When migration of the N atom deeper into Mo at its (100) surface (1.3 × 10¹⁴ N atoms/cm², migration from the most favorable site no deeper than 2.15 Å to the most favorable one 2.15–4.3 Å deep) is calculated with BEEF-vdW on rescaled rev-vdW-DF2 geometries (remark: the same calculation in rev-vdW-DF2 missed its lab check; run without spin, though it may be magnetic), the overall activation barrier Ea (not ZPE-corrected) is 1.42 eV.
We ran r2SCAN on an O atom (bonded to 2 In and 1 Zn; 3.22 Å from the defect) at an O vacancy (charge +2; the missing O was bonded to 2 Ga and 2 Zn; nearest metals Ga at 2.1 Å, Zn at 2.2 Å, Zn at 2.5 Å, Ga at 2.6 Å and Ga at 3.4 Å) in a-InGaZnO (In:Ga:Zn = 1:2:1) (remark: not checked against measurements; a learned potential made the glass; without the cell's charged background, about 0.2 eV higher per unit of positive charge; with the core hole its sign may differ) and found that its initial-state O 1s core-level binding energy shift relative to the O average in the defect-free film is -0.32 eV and its initial-state O 1s core-level binding energy shift relative to the same atom in the defect-free structure is 0.32 eV.
When α-Al2O3(1-102) following HBr adsorption on the bare surface to θ = 1.6 nm⁻² (simulation cell with a 1.22 nm² cross-section parallel to the surface) is calculated with HSE06//r2SCAN+rVV10, the highest occupied energy level in the top half of the slab with respect to vacuum is -7.85 eV and the conduction band minimum of the slab's upper half relative to vacuum is -2.22 eV.
When an O atom (bonded to 4 Zn at 1.83 to 2.02 Å) in a-GaZnO (Ga:Zn = 1:5) (defect-free quenched configuration #7) is calculated with r2SCAN (remark: such values missed their lab check; a learned potential made the glass; the sign means little, as η is near 1), the nuclear quadrupole coupling constant C_Q of ¹⁷O is 1.63 MHz and the quadrupolar asymmetry is 0.95.
When O interstitial near the o-Hf0.5Zr0.5O2(100)/a-SiO2 interface (3.0 Å into the orthorhombic Hf0.5Zr0.5O2 from interface 2, bonded to 1 Hf + 2 Zr at charge +1, bonded to 1 Hf + 2 Zr at charge -2) is calculated with HSE06 (remark: one site in one model; a metastable level; the defect moves or rebonds away from this site; its depth differs with its charge; this method missed its lab check), the -1/-2 CTL referenced to the VBM of amorphous SiO2 is 2.15 eV and the E_CBM(a-SiO2) − ε(-1/-2) is 5.32 eV.
We ran HSE06-D3(BJ)//r2SCAN+rVV10 on the etch step (*N)2(*NH)Si(NH2) + HF(g) + H2O(g) → (*N)2(*NH)SiF + H2O(g) + NH3(g) (HF replacing NH2, with H2O as the proton's relay) on β-Si3N4 (0001) slab with 6.0 surface NH2 and 6.0 surface NH per square nanometer (simulation cell with a 1.50 nm² cross-section parallel to the surface) (remark: r2SCAN+rVV10 missed its lab check on barriers; a lower path may exist) and found that its intrinsic barrier from the adsorbed state is 1.31 eV, its transition state energy with respect to the separated reactants is -0.07 eV and its transition-state energy relative to the adsorbed products is 1.69 eV.
When the reaction Al(CH3)3* → Al(CH3)2* + CH3* on Al-terminated θ-CuAl2(001) precovered with 3.8 (Cp) per nm² (1.83 nm² of surface per periodic cell) is calculated with rev-vdW-DF2 (remark: this method missed its lab check on clean surfaces' barriers; the barrier may be far too high, as the path may not begin at the reactant's lowest pose; the surface itself rearranges; the layer rearranges into a higher form than its reference, and a lower one may exist; the search may have missed a lower arrangement of the layer), the energy of the activated complex relative to the reactant in the gas phase is 0.77 eV.
We ran r2SCAN on an added Pd atom in HfC (hafnium monocarbide) (Fm-3m, #225) (in a C site, the original C pushed off it) and found that its q_Bader(Pd) is -1.01 e, its local magnetic moment on Pd is 0 μB, its trace of the relaxation volume tensor is 21.3 Å^3, its minimum Pd-C distance is 2.15 Å and its minimum Pd-Hf distance is 2.53 Å.
We ran HSE06 on an O vacancy with added Cl near the interface of amorphous HfO2 on amorphous SiO2 (5.5 Å into the amorphous HfO2 from interface 1) (remark: one site in one model) and found that its net spin magnetic moment in charge state +1 is 0.00 μB, its Cl–Hf bond length, the shortest bond of the Cl atom, in charge state +1 is 2.525 Å and its IAO atomic charge of Cl for the defect in charge state +1 is -0.17 e.
When the reaction O-H* + AlMe3 → O-AlMe2* + CH4 (first ligand exchange) on α-cristobalite SiO2 (101) bearing 2.4 Me3SiO groups/nm² and 2.4 OH/nm² (calculated in a cell of 1.63 square nanometers) is calculated with transition-state theory on HSE06-D3(BJ)//r2SCAN+rVV10 with a ωB97M-V cluster correction (remark: r2SCAN+rVV10 missed its lab check on barriers), the log10 surface reaction rate constant (s⁻¹, from the adsorbed state, 300 °C) is 6.6 and the log10 surface reaction rate constant (s⁻¹, from the adsorbed state, 400 °C) is 7.3.
We ran PBEsol on rescaled r2SCAN geometries on a self-supporting film (orientation (0001), thickness 0.7 nm) of Ti (titanium) (P6_3/mmc, #194) (3-layer slab) (remark: functionals differ widely on its moments) and found that its N(EF) is 1.59 states/(eV atom).
When Ag migration by the vacancy mechanism in NbB2 (P6/mmm) (on Nb's site, paired with a vacancy of Nb) is calculated with PBEsol on r2SCAN geometries (remark: not checked against measurements; an upper bound; activation energies built on it missed their lab check), the activation energy for migration within the (001) plane is 5.70 eV, the upper bound on the migration barrier for three-dimensional diffusion is 8.34 eV and the energy of the highest solute–vacancy exchange transition state above the lowest-energy solute–vacancy pair is 0.42 eV.